Simulation summary

formula & system & functional & remark & result \\
\hline
organosilicate glass (SiCOH) with one methyl group to each Si (modelled as Si22C22O33H66) & reaction Si-O + H2 → Si-H + H-O of one molecule with one Si-O bond, at one 1.63 Å bond picked as typical, with the attacked Si bonded to 3 O and 1 C, and the leaving O to 2 Si at an angle of 133° to the bond & r2SCAN+rVV10 & this method missed its lab check on reaction energies; the glass is a bond-switching model & change in Gibbs free energy on reaction at 1 bar per gaseous species and 25 °C 1.74 eV; change in Gibbs free energy on reaction at 1 bar per gaseous species and 400 °C 2.21 eV; change in Gibbs free energy on reaction at 1 bar per gaseous species and 900 °C 2.82 eV \\
amorphous MgAl2O4 & reaction Al-O + H2O → Al-OH + H-O of one molecule with one Al-O bond, at one 1.82 Å bond picked as typical, with the attacked Al bonded to 5 O, and the leaving O to 2 Al and 1 Mg at angles of 98° and 116° to the bond & r2SCAN+rVV10 & this method missed its lab check on reaction energies; a learned potential made the glass; other bonds change too; the search is unsure in glasses with a metal; the molecule falls apart with no barrier; includes a lasting rearrangement of the glass & change in Gibbs free energy on reaction at 1 bar per gaseous species and 25 °C 0.86 eV; change in Gibbs free energy on reaction at 1 bar per gaseous species and 400 °C 1.53 eV; change in Gibbs free energy on reaction at 1 bar per gaseous species and 900 °C 2.39 eV \\
non-crystalline Zn2SiO4 & reaction Zn-O + H2O → Zn-OH + H-O of one molecule with one Zn-O bond, at one 2.09 Å bond picked for a low product, with the attacked Zn bonded to 4 O, and the leaving O to 1 Si and 2 Zn at angles of 97° and 137° to the bond & r2SCAN+rVV10 & this method missed its lab check on reaction energies; a learned potential made the glass; other bonds change too; the search is unsure in glasses with a metal; includes a settling of the glass itself & change in Gibbs free energy on reaction at 1 bar per gaseous species and 25 °C -1.04 eV; change in Gibbs free energy on reaction at 1 bar per gaseous species and 400 °C -0.39 eV; change in Gibbs free energy on reaction at 1 bar per gaseous species and 900 °C 0.44 eV \\
hydrogenated amorphous silicon nitride (SiN:H) with 20% H (modelled as Si44N62H26) & reaction Si-H + NH3 → Si-NH2 + H2 of one molecule with one Si-H bond, at one 1.48 Å bond picked for a low transition state, with the attacked Si bonded to H at 1.48, N at 1.78, N at 1.81 and N at 1.82 Å, and the leaving H to 1 Si & r2SCAN+rVV10 & this method missed its lab check on reaction energies; the glass is a bond-switching model & change in Gibbs free energy for reaction plus byproduct release to the gas at 1 bar per gaseous species and 25 °C -0.94 eV; change in Gibbs free energy for reaction plus byproduct release to the gas at 1 bar per gaseous species and 400 °C -0.83 eV; change in Gibbs free energy for reaction plus byproduct release to the gas at 1 bar per gaseous species and 900 °C -0.75 eV \\
non-crystalline TiO2 & reaction Ti-O + HF → Ti-F + H-O of one molecule with one Ti-O bond, attack at the Ti of one TiO6 unit, 1.95 Å bond taken as typical, leaving O shared by 3 Ti at 107° and 135° to this bond & r2SCAN+rVV10 & this method missed its lab check on reaction energies; a learned potential made the glass; other bonds change too; the search is unsure in glasses with a metal; the molecule splits at another bond first; the attacked bond doesn't fully break & change in Gibbs free energy on reaction at 1 bar per gaseous species and 25 °C 0.56 eV; change in Gibbs free energy on reaction at 1 bar per gaseous species and 400 °C 1.16 eV; change in Gibbs free energy on reaction at 1 bar per gaseous species and 900 °C 1.93 eV \\
non-crystalline Y2Si2O7 & reaction Y-O + HF → Y-F + H-O of one molecule with one Y-O bond, reaction at one typical 2.44 Å bond, where the attacked Y has 7 O ligands and the departing O binds 1 Si and 2 Y at 102° and 136° to that bond & r2SCAN+rVV10 & this method missed its lab check on reaction energies; a learned potential made the glass; other bonds change too; the search is unsure in glasses with a metal; the molecule falls apart with no barrier & change in Gibbs free energy on reaction at 1 bar per gaseous species and 25 °C -0.15 eV; change in Gibbs free energy on reaction at 1 bar per gaseous species and 400 °C 0.42 eV; change in Gibbs free energy on reaction at 1 bar per gaseous species and 900 °C 1.16 eV \\
fluorosilicate glass (SiOF) with 7% F (modelled as Si36F8O68) & reaction Si-F + HCl → Si-Cl + HF of one molecule with one Si-F bond, at one 1.58 Å bond picked for a low transition state, with the attacked Si bonded to F at 1.58, O at 1.60, O at 1.61 and O at 1.61 Å, and the leaving F to 1 Si & r2SCAN+rVV10 & this method missed its lab check on reaction energies; the glass is a bond-switching model & change in Gibbs free energy for reaction plus byproduct release to the gas at 1 bar per gaseous species and 25 °C 0.59 eV; change in Gibbs free energy for reaction plus byproduct release to the gas at 1 bar per gaseous species and 400 °C 0.60 eV; change in Gibbs free energy for reaction plus byproduct release to the gas at 1 bar per gaseous species and 900 °C 0.61 eV \\
hydrogenated amorphous carbon (a-C:H, 36 at.% H, C96H54 cell) & reaction C=C + HF → C(F)-CH of one molecule with one C=C bond, at one 1.32 Å bond picked as typical, with the attacked C bonded to 3 C, and the double bond's other C to 3 C at angles of 116° and 126° to the bond & r2SCAN+rVV10 & this method missed its lab check on reaction energies; the glass is a bond-switching model & change in Gibbs free energy on reaction at 1 bar per gaseous species and 25 °C 1.08 eV; change in Gibbs free energy on reaction at 1 bar per gaseous species and 400 °C 1.71 eV; change in Gibbs free energy on reaction at 1 bar per gaseous species and 900 °C 2.54 eV \\
hydrogenated amorphous silicon carbonitride (a-SiCN:H, 21 at.% H, Si46N32C26H28 cell) & reaction Si-N + NH3 → Si-NH2 + H-N of one molecule with one Si-N bond, single representative site, bond length 1.73 Å, nearest neighbors 1 H, 2 N and 1 C for the attacked Si and 3 Si for the leaving N, Si–N–Si angles of 123° and 126° with the breaking bond & r2SCAN+rVV10 & this method missed its lab check on reaction energies; the glass is a bond-switching model; other bonds change too; this glass's gap and easiest reactions may be those of defects; the attacked bond doesn't fully break & change in Gibbs free energy on reaction at 1 bar per gaseous species and 25 °C 2.32 eV; change in Gibbs free energy on reaction at 1 bar per gaseous species and 400 °C 3.01 eV; change in Gibbs free energy on reaction at 1 bar per gaseous species and 900 °C 3.91 eV \\
non-crystalline GeS2 & reaction Ge-S + HF → Ge-F + H-S of one molecule with one Ge-S bond, single typical site: bond length 2.27 Å, Ge under attack with 4 S neighbors, departing S with 2 Ge neighbors and a bond angle of 82° & r2SCAN+rVV10 & this method missed its lab check on reaction energies; a learned potential made the glass & change in Gibbs free energy on reaction at 1 bar per gaseous species and 25 °C 0.16 eV; change in Gibbs free energy on reaction at 1 bar per gaseous species and 400 °C 0.68 eV; change in Gibbs free energy on reaction at 1 bar per gaseous species and 900 °C 1.33 eV \\
amorphous Si42C10O64 cell representing H-free SiOC with 9 at.% C & reaction Si-C + H2O → Si-OH + H-C of one molecule with one Si-C bond, for a representative 1.89 Å bond between the Si under attack (bound to 3 O, 1 C) and the leaving-group C (bound to 4 Si, at 107°, 114° and 117° to the bond) & r2SCAN+rVV10 & this method missed its lab check on reaction energies; the glass is a bond-switching model & change in Gibbs free energy on reaction at 1 bar per gaseous species and 25 °C 1.33 eV; change in Gibbs free energy on reaction at 1 bar per gaseous species and 400 °C 1.99 eV; change in Gibbs free energy on reaction at 1 bar per gaseous species and 900 °C 2.83 eV \\
non-crystalline Hf2Si2O5N2 & reaction Si-N + H2O → Si-OH + H-N of one molecule with one Si-N bond, attack on Si bonded to 3 O and 1 N, at one 1.69 Å bond chosen for a low-energy TS, the leaving N linked to 1 Si and 3 Hf with angles of 95°, 97° and 138° to that bond & r2SCAN+rVV10 & this method missed its lab check on reaction energies; a learned potential made the glass; other bonds change too; the search is unsure in glasses with a metal; the attacked bond doesn't fully break & change in Gibbs free energy on reaction at 1 bar per gaseous species and 25 °C -0.14 eV; change in Gibbs free energy on reaction at 1 bar per gaseous species and 400 °C 0.49 eV; change in Gibbs free energy on reaction at 1 bar per gaseous species and 900 °C 1.29 eV \\
low-k organosilicate glass (SiCOH) with a 1:3 CH3:Si ratio (Si30C10O55H30 supercell) & reaction Si-O + HCl → Si-Cl + H-O of one molecule with one Si-O bond, single reaction site picked for a low TS: breaking bond 1.62 Å, first shell of attacked Si 4 O, first shell of leaving O 2 Si, angle at leaving atom 122° & r2SCAN+rVV10 & this method missed its lab check on reaction energies; the glass is a bond-switching model & change in Gibbs free energy on reaction at 1 bar per gaseous species and 25 °C 0.76 eV; change in Gibbs free energy on reaction at 1 bar per gaseous species and 400 °C 1.30 eV; change in Gibbs free energy on reaction at 1 bar per gaseous species and 900 °C 1.98 eV \\
BPSG with an atomic ratio B:P:Si = 3:2:14 (modeled as Si28B6P4O75) & reaction P=O + NH3 → P(NH2)-OH of one molecule with one P=O bond, at one 1.45 Å bond picked for a low transition state, with the attacked P bonded to O at 1.45, O at 1.56, O at 1.57 and O at 1.58 Å, and the double bond's O to P at 1.45 Å, the 2nd of 2 such & r2SCAN+rVV10 & this method missed its lab check on reaction energies; the glass is a bond-switching model & change in Gibbs free energy on reaction at 1 bar per gaseous species and 25 °C 0.90 eV; change in Gibbs free energy on reaction at 1 bar per gaseous species and 400 °C 1.50 eV; change in Gibbs free energy on reaction at 1 bar per gaseous species and 900 °C 2.26 eV \\
a-SiC:H with 42 at.% H (modeled as Si40C44H60) & reaction Si-H + H2 → Si-H + H2 of one molecule with one Si-H bond, at one Si–H bond of length 1.47 Å chosen for a low saddle-point energy, with nearest neighbours 1 H and 3 C for the attacked atom and 1 Si for the leaving atom & r2SCAN+rVV10 & this method missed its lab check on reaction energies; the glass is a bond-switching model; an exchange, so it measures only a rearrangement of the glass & change in Gibbs free energy for reaction plus byproduct release to the gas at 1 bar per gaseous species and 25 °C 0.00 eV; change in Gibbs free energy for reaction plus byproduct release to the gas at 1 bar per gaseous species and 400 °C 0.00 eV; change in Gibbs free energy for reaction plus byproduct release to the gas at 1 bar per gaseous species and 900 °C 0.00 eV \\
Si27C18O45H54 model of organosilicate glass (SiCOH) with a methyl-to-silicon ratio of 2:3 & reaction Si-O + HBr → Si-Br + H-O of one molecule with one Si-O bond, single typical site: bond length 1.62 Å, Si under attack with 4 O neighbors, departing O with 2 Si neighbors and a bond angle of 139° & r2SCAN+rVV10 & this method missed its lab check on reaction energies; the glass is a bond-switching model & change in Gibbs free energy on reaction at 1 bar per gaseous species and 25 °C 0.98 eV; change in Gibbs free energy on reaction at 1 bar per gaseous species and 400 °C 1.52 eV; change in Gibbs free energy on reaction at 1 bar per gaseous species and 900 °C 2.21 eV \\
amorphous SiOCN network in which 11% of the atoms are hydrogen (simulation cell Si40O40N18C10H14) & reaction Si-N + H2 → Si-H + H-N of one molecule with one Si-N bond, single representative site, bond length 1.73 Å, nearest neighbors 2 O, 1 N and 1 C for the attacked Si and 3 Si for the leaving N, Si–N–Si angles of 116° and 118° with the breaking bond & r2SCAN+rVV10 & this method missed its lab check on reaction energies; the glass is a bond-switching model; the attacked bond doesn't fully break & change in Gibbs free energy on reaction at 1 bar per gaseous species and 25 °C 2.32 eV; change in Gibbs free energy on reaction at 1 bar per gaseous species and 400 °C 2.83 eV; change in Gibbs free energy on reaction at 1 bar per gaseous species and 900 °C 3.52 eV \\
non-crystalline Al2O3 & reaction Al-O + HCl → Al-Cl + H-O of one molecule with one Al-O bond, for cleavage of one 1.77 Å bond selected for a low transition-state energy, where the attacked Al has 4 O neighbors and the departing O has 3 Al neighbors, with angles of 91° and 138° to the bond at that O & r2SCAN+rVV10 & this method missed its lab check on reaction energies; a learned potential made the glass; other bonds change too; the search is unsure in glasses with a metal; the molecule falls apart with next to no barrier; the attacked bond doesn't fully break & change in Gibbs free energy on reaction at 1 bar per gaseous species and 25 °C 0.40 eV; change in Gibbs free energy on reaction at 1 bar per gaseous species and 400 °C 0.99 eV; change in Gibbs free energy on reaction at 1 bar per gaseous species and 900 °C 1.74 eV \\
P-doped silica glass (PSG, atomic P/Si = 1/8, Si32P4O74 supercell) & reaction P-O + H2O → P-OH + H-O of one molecule with one P-O bond, single site picked for low TS energy, d(P–O) = 1.56 Å, attacked P coordination 4 O, leaving O coordination 1 P + 1 Si, ∠P–O–Si = 153° & r2SCAN+rVV10 & this method missed its lab check on reaction energies; the glass is a bond-switching model & change in Gibbs free energy on reaction at 1 bar per gaseous species and 25 °C 0.37 eV; change in Gibbs free energy on reaction at 1 bar per gaseous species and 400 °C 1.01 eV; change in Gibbs free energy on reaction at 1 bar per gaseous species and 900 °C 1.83 eV \\
non-crystalline Ta2O5 & reaction Ta-O + HF → Ta-F + H-O of one molecule with one Ta-O bond, attack at the Ta of one TaO6 unit, 2.07 Å bond taken as typical, leaving O shared by 3 Ta at 106° and 106° to this bond & r2SCAN+rVV10 & this method missed its lab check on reaction energies; a learned potential made the glass; other bonds change too; the search is unsure in glasses with a metal; the attacked bond doesn't fully break & change in Gibbs free energy on reaction at 1 bar per gaseous species and 25 °C 0.92 eV; change in Gibbs free energy on reaction at 1 bar per gaseous species and 400 °C 1.51 eV; change in Gibbs free energy on reaction at 1 bar per gaseous species and 900 °C 2.29 eV \\
non-crystalline AlN & reaction Al-N + HF → Al-F + H-N of one molecule with one Al-N bond, at one representative 1.99 Å Al–N bond, attacked Al coordinated by 4 N, leaving N by 4 Al at 102°, 103° and 126° to that bond & r2SCAN+rVV10 & this method missed its lab check on reaction energies; a learned potential made the glass; other bonds change too; the search is unsure in glasses with a metal; the molecule falls apart with no barrier & change in Gibbs free energy on reaction at 1 bar per gaseous species and 25 °C 0.03 eV; change in Gibbs free energy on reaction at 1 bar per gaseous species and 400 °C 0.65 eV; change in Gibbs free energy on reaction at 1 bar per gaseous species and 900 °C 1.46 eV \\
non-crystalline ZrO2 & reaction Zr-O + H2 → Zr-H + H-O of one molecule with one Zr-O bond, for cleavage of one 2.07 Å bond selected for a low transition-state energy, where the attacked Zr has 6 O neighbors and the departing O has 3 Zr neighbors, with angles of 126° and 129° to the bond at that O & r2SCAN+rVV10 & this method missed its lab check on reaction energies; a learned potential made the glass; other bonds change too; the search is unsure in glasses with a metal; the attacked bond doesn't fully break & change in Gibbs free energy on reaction at 1 bar per gaseous species and 25 °C 1.08 eV; change in Gibbs free energy on reaction at 1 bar per gaseous species and 400 °C 1.59 eV; change in Gibbs free energy on reaction at 1 bar per gaseous species and 900 °C 2.27 eV \\
non-crystalline Al3O3N & reaction Al-N + H2O → Al-OH + H-N of one molecule with one Al-N bond, at one 1.87 Å Al–N bond selected for a low transition-state energy, attacked Al coordinated by 2 O and 2 N, leaving N by 4 Al at 82°, 110° and 156° to that bond & r2SCAN+rVV10 & this method missed its lab check on reaction energies; a learned potential made the glass; other bonds change too; the search is unsure in glasses with a metal & change in Gibbs free energy on reaction at 1 bar per gaseous species and 25 °C 0.25 eV; change in Gibbs free energy on reaction at 1 bar per gaseous species and 400 °C 0.90 eV; change in Gibbs free energy on reaction at 1 bar per gaseous species and 900 °C 1.73 eV \\
amorphous SiBCN network in which 8% of the atoms are hydrogen (simulation cell Si28B24N54C8H10) & reaction Si-C + H2O → Si-OH + H-C of one molecule with one Si-C bond, attack on Si bonded to 2 N and 2 C, cleaving one typical 1.9 Å bond to C that carries 2 B and 2 Si, at 95°, 115° and 130° to that bond & r2SCAN+rVV10 & this method missed its lab check on reaction energies; the glass is a bond-switching model; other bonds change too; this glass's gap and easiest reactions may be those of defects; the attacked bond doesn't fully break & change in Gibbs free energy on reaction at 1 bar per gaseous species and 25 °C 2.16 eV; change in Gibbs free energy on reaction at 1 bar per gaseous species and 400 °C 2.81 eV; change in Gibbs free energy on reaction at 1 bar per gaseous species and 900 °C 3.66 eV \\